DFT results

adsorbate-free Ir(111), surface Ir atom (bonded to H and 9 Ir, and to Si of the adsorbate; 0.1 Å above the adsorbate-free surface's top heavy atom; one of 3 alike) beside reacted SiH3(NEt2) (split into C4H10NSi (on Ir) and 3 × H (on Ir)), coverage 0.98 × 10¹⁴ cm⁻² by PBEsol ΔSCF on r2SCAN+rVV10 geometries (remark: its lab check passed, but had no case like this; other products may be lower) -> Ir 4f7/2 binding energy (referenced to the Fermi level, calibrated to one measured line) 60.48 eV, Ir 4f7/2 chemical shift referenced to the substrate's own Ir 4f7/2 line -0.33 eV